crystal & space group & system & measured & functional & remark & result \\
\hline
InRuO$_{4}$ & #109 & - & - & DFT-HSE06 & - & mean altermagnetic splitting in HSE06 0.074 eV \\
Cr$_{3}$CN$_{2}$ & #71 & - & - & DFT-r2SCAN & - & bulk modulus 264 GPa \\
Ni$_{9}$Ge & #83 & - & - & DFT-r2SCAN & - & magnetic moment 0.5 μB per atom \\
Sc(AsF$_{6}$)F$_{2}$ & #84 & - & - & r²SCAN+rVV10 & - & volume 20 Å³ per atom \\
LaBiRuO$_{5}$ & #10 & - & - & r²SCAN+rVV10 & - & density 7.92 g/cm³; energy above competing phases 51 meV/atom; cohesive energy 5.51 eV/atom \\
Co$_{2}$InAlO$_{6}$ & #19 & - & - & r²SCAN+U & - & formation energy -1.9 eV per atom \\
BiGeNbSe$_{6}$ & #162 & - & - & r²SCAN+rVV10 & - & magnetic moment 0.0 μB per atom \\
Sn3MoO6 & P21/c & - & - & r²SCAN+rVV10 & - & volume 15 Å³ per atom \\
MnFe2P3 & Pnma & double counting: fixed, bands: pbesol, kelvin: 600 & - & PBEsol+DMFT at 600 K with a fixed double counting, paramagnetic & - & paramagnet's gap by DMFT 0.0 eV; paramagnet's largest lasting local moment along one axis by DMFT 1.28 μB; largest instantaneous local moment along one axis by DMFT 2.20 μB \\
Ba$_{2}$AsN$_{3}$ (010) & #63 & - & - & DFT-r2SCAN & perhaps lowered by a distortion & surface energy 0.7 J/m² \\
PtTcO$_{4}$ & #109 & - & - & DFT-HSE06 & - & calculated band gap 1.3 eV \\
LaTiAs$_{2}$ & #166 & - & - & r²SCAN+rVV10 & - & density 6.23 g/cm³; energy above competing phases 120 meV/atom; cohesive energy 5.16 eV/atom; states at Fermi level 0.49 per eV per atom \\
MgSe & F-43m & - & MgSe (phase not stated): cohesive energy = 3.43 eV per atom (heats of formation); MgSe (rock salt, Fm-3m): density = 4.21 g/cm³ & r²SCAN+rVV10 & - & density 2.51 g/cm³; energy above competing phases 186 meV/atom; cohesive energy 3.55 eV/atom \\
monoclinic URb$_{3}$Te$_{4}$ & P2/c & - & - & r²SCAN+rVV10 & - & formation energy -1.1 eV per atom \\
CuMgV$_{2}$O$_{6}$ & #5 & - & - & r²SCAN+U & - & calculated least direct gap 0.61 eV \\
TeO2 & P21/c & - & - & r²SCAN+D4 & - & magnetic moment 0.0 μB per atom \\
ScIn2O2 & R-3m & - & - & the learned potential PET-MAD, at its own relaxed structure and not DFT's & - & volume in a learned potential, at its own relaxed structure 17.14 Å³ per atom; formation energy in a learned potential, at its own relaxed structures -2.190 eV per atom; energy above rivals in a learned potential, at its own relaxed structures 57 meV per atom \\
KFe$_{2}$S$_{3}$ & #63 & - & - & r²SCAN+rVV10 & - & magnetic moment 0.0 μB per atom \\
Li$_{9}$MnF$_{10}$ & #65 & - & - & DFT-HSE06 & - & largest atomic moment 4.36 μB; magnetisation 0.00 T \\
CrRuSbO7 & P1 & - & - & r²SCAN+U+rVV10 & - & formation energy -1.5 eV per atom \\
NaMnO2 & P21/c & - & - & a test of r²SCAN+U's magnetic order (no splitting calculated) & - & mean altermagnetic splitting in HSE06 0.000 eV \\
Zn$_{2}$ScAlSeS$_{4}$ & #160 & - & - & optB86b-vdW & - & formation energy -1.2 eV per atom \\
Sc$_{3}$FeCo$_{2}$ & #123 & - & - & DFT-r2SCAN & - & formation energy -0.2 eV per atom \\
Zn$_{2}$Sb$_{2}$S$_{5}$ & #7 & - & - & r²SCAN+rVV10 & - & formation energy -0.6 eV per atom \\
Co2GeO5 & C2/m & - & - & r²SCAN+U & - & formation energy -1.3 eV per atom \\
LiScCo$_{2}$Pd$_{2}$Sn$_{2}$ & #99 & - & - & DFT-r2SCAN & - & bulk modulus 113 GPa \\
Co$_{2}$MnSiO$_{6}$ & #146 & - & - & r²SCAN+U & - & largest atomic moment 2.58 μB; magnetisation 0.37 T; lead of parallel spins over the best other order -42 meV per magnetic atom \\
Cu2In2O5 & P21212 & start: HSE06 & - & spin-polarised G0W0@HSE06 (with r²SCAN+U's spin-orbit coupling added) & - & band gap by G0W0 from HSE06 with spin-orbit coupling 2.92 eV; splitting of the conduction edge between the spins by G0W0 from HSE06 with spin-orbit coupling 0.00 eV; margin from the conduction edge up to the lowest empty d level by G0W0 from HSE06 with spin-orbit coupling 1.36 eV \\
ThMnFeAl$_{2}$ & #119 & - & - & DFT-r2SCAN & - & magnetic moment 0.3 μB per atom \\
Sr$_{2}$Fe$_{5}$Pt$_{12}$ & #166 & - & - & DFT-r2SCAN & - & formation energy -0.4 eV per atom \\
MnFeCo & #107 & - & - & DFT-r2SCAN & - & shear modulus 100 GPa; Young's modulus 243 GPa \\
Zn3Be2O5 & P21/c & - & - & DFT-r2SCAN & - & density 4.97 g/cm³; energy above competing phases 62 meV/atom; cohesive energy 4.73 eV/atom \\